DFT results

r²SCAN on r²SCAN+rVV10 geometries predicts that an O atom (bonded to C, and to Cu of the surface) of intact adsorbed acetic acid on bare Cu(111) (coverage 1.14 per nm²) has a ground-state Bader charge of O of -1.22 e, a q_Bader(O) with the core hole (hole charge included) of -0.75 e and a number of electrons gained by the adsorbate on core-hole formation from Bader analysis, which overestimates the charge transfer of 0.59. r²SCAN+rVV10 predicts that the ligand transfer F* + AlCl3 → Cl* + AlFCl2, which hands Cl to a top Zr atom (originally bonded to 5 F and 3 O) on fluorinated monoclinic ZrO2(-111) surface at a F coverage of 18.0 nm⁻² (1.33 nm² cell) (remark: the starting site has a lower form; the surface is metastable, as it has a lower form) has a product-state length of the new Cl-Zr bond of 2.36 Å. PBE0-D3(BJ)//ωB97X-D3(BJ) predicts that the gas-phase dissociative electron attachment e⁻ + Ti(NMe2)2(OH) → Ti(NMe2)(OH) + NMe2⁻ (remark: not checked against measurements) has a thermodynamic threshold energy at 0 K of 3.04 eV. r²SCAN-D4//ωB97X-D3(BJ) predicts that the gas-phase dissociative ionization e⁻ + In(AsH3) → In + AsH3⁺ + 2 e⁻ (remark: not checked against measurements) has a thermodynamic threshold energy at 0 K of 9.84 eV. DFT-LDA predicts that a 5-layer stack of MoS2 in AbA BcB CaC AcA CaC stacking (sites lettered from the bottom, anions in capitals) (remark: not checked against measurements; the LDA lacks long-range dispersion) has a per-interface interlayer cohesive energy of 12.73 meV Å⁻². LAK on r²SCAN geometries predicts that an In atom (neighbours O at 2.08, 2.10, 2.13, 2.14 and 2.25 Å; nearest metal In at 3.24 Å; 2.37 Å from the defect) at an O vacancy (charge +1; the missing O was bonded to 1 In, 2 Ga and 1 Zn; nearest metals Ga at 2.0 Å, In at 2.4 Å, Ga at 2.5 Å, Ga at 2.8 Å and Zn at 2.9 Å) in amorphous InGaZnO4 (a-InGaZnO4) (remark: a learned potential made the glass; it may ionize in a larger cell; this form is never the stable one in HSE06) has a s-like net spin within the atom's PAW radius of 0.002 electrons, a spin-up minus spin-down p occupancy of the atom's PAW sphere of 0.003 electrons and a d-orbital spin population in the atom's PAW sphere of 0.005 electrons. HSE06 (partly with r²SCAN force constants) + T-matrix and Boltzmann transport predicts that the As vacancy in zinc-blende AlAs in F-43m, #216 (charge +1, no free-carrier scattering, 1e20 defects/cm³) (remark: the same calculation in r2SCAN missed its lab check on dopants that give free carriers; the defect's scattering is probably a little low; a lower structure may have been missed; this charge state may not be the stable one; rough, as an atom is too loosely held to be harmonic) has a lattice thermal conductivity at 300 K with a boundary scattering length of 20 nm of 6.46 W/(m K), a lattice thermal conductivity at 300 K with a boundary scattering length of 100 nm of 11.5 W/(m K) and a lattice thermal conductivity at 300 K with a boundary scattering length of 1000 nm of 15.4 W/(m K). r²SCAN+rVV10 gives an antiparallel bilayer of ZrS2 on H-MoTe2 in AbA CbA stacking (sites lettered from the bottom, anions in capitals, strained to a common lattice) (remark: not checked against measurements; rough, as the gap is nearly or fully closed) a ΔE relative to AbA BaC stacking of -13.93 meV per unit cell, a vertical distance between the nearest atomic planes of adjacent layers of 3.225 Å, a potential step (top vacuum minus bottom vacuum) of -290.7 mV, an interlayer shear phonon frequency with the layers treated as rigid of 17.9 cm-1, a rigid-layer breathing mode frequency of 32.4 cm-1 and a Δn_e transferred from the lower to the upper layer of 8.29 ×10¹² cm⁻². HSE06 hybrid DFT gives Li_i diffusion in quartz-type GeO2 (path: the lowest for long-range travel along one line, charge +1) (remark: not checked against measurements) a lowest eigenvalue of the saddle-point elastic dipole tensor relative to the orientation-averaged ground state (positive for lattice expansion) of -0.8 eV, an intermediate principal component of the activation elastic dipole, saddle point minus orientation-averaged ground state (positive if it expands the crystal) of -0.7 eV and a ΔP_max, largest principal elastic dipole of the transition state after subtracting the orientation-averaged ground-state dipole (positive for dilatation of the crystal) of 1.9 eV. optB88-vdW//rev-vdW-DF2 gives the reaction Ru(CO)3* → Ru(CO)2* + CO* on Ru(10-11) (remark: this method puts whole depositions too far uphill; a ligand is bound by another atom than usual) a reaction energy for separately adsorbed reactants and products of -0.61 eV. rev-vdW-DF2//r²SCAN+rVV10 predicts that the reaction O(surface) + 2 HBr(g) → 2 Br(surface) + H2O(g) on clean rutile TiO2(110) surface after O → 2 Br exchange at 3.5 O sites per nm² (1.15 nm² cell) (remark: not checked against measurements; sensitive to the slab's thickness) has a ΔE_r averaged over coverage from 0 to this value of -0.72 eV and a mean ΔE_rxn from 2.6 nm⁻² up to this coverage of -0.20 eV. transition-state theory on optB88-vdW//r²SCAN+rVV10 predicts that the reaction Ru(tmm)(CO)3 → Ru(tmm)(CO)2* + CO* (Ru(tmm)(CO)3 = tricarbonyl(trimethylenemethane)ruthenium) at a full inhibitor layer of trimethoxy(propyl)silane (bound by Si(nPr)(OMe)3 → SiC5H13O2* + CH2O* + ½ H2; 2.0 per nm²) on bare Mo(110) (1.54 nm² cell, gas at 10 Pa) (remark: not checked against measurements; from a constrained structure, not a true saddle; the inhibitors move aside, over an unknown barrier; the top may be a constrained point on the way into the layer; with estimated vibrations) has a log10 of the first-order rate constant for reaction of the adsorbed species, in s⁻¹, at 250 °C of 0.9. ωB97M-V//r²SCAN+rVV10 gives the reaction O-H* + Ru(tmm)(CO)3 → O-Ru(CO)3(tmm·H)* (Ru(tmm)(CO)3 = tricarbonyl(trimethylenemethane)ruthenium) at a full inhibitor layer of ethanol (bound by EtOH + OH* → C2H5O* + H2O; 5.9 per nm²), less one molecule per cell, on amorphous HfO2 surface with an OH density of 6.7 nm⁻² (1.19 nm² cell) (remark: not checked against measurements; from a constrained structure, not a true saddle; one patch of a glass that a learned potential made) a ΔE_TS (vs. separated reactants) of 1.80 eV, an activation barrier relative to the adsorbed state of 2.55 eV and a ΔE_TS, inhibited minus uninhibited surface, each at its best site of 1.24 eV. r2SCAN meta-GGA predicts that interstitial K (K_i) in Ge-I has a Q_Bader(K), q = +1 of 0.57 e. r²SCAN + SOC gives hexagonal YRh3 in P6_3/mmc, #194 (r2SCAN structure) a Sharvin conductance per unit area through the (0001) plane of 0.413 ×10¹⁵ S/m², a Sharvin conductance per unit area through the (10-10) plane of 0.571 ×10¹⁵ S/m², a Sharvin conductance per unit area through the (11-20) plane of 0.594 ×10¹⁵ S/m² and a Sharvin conductance per unit area through the (10-11) plane of 0.571 ×10¹⁵ S/m². r2SCAN meta-GGA gives interstitial C in TaN in P-6m2 (another low site, C takes a site of N and pushes that atom out, C next to 6 Ta, host N displaced off the lattice sites, 0.03 Å from the nearest ideal N site) (remark: rough, from a coarse k-mesh) a relaxation volume ΔV_rel of 13.4 Å3.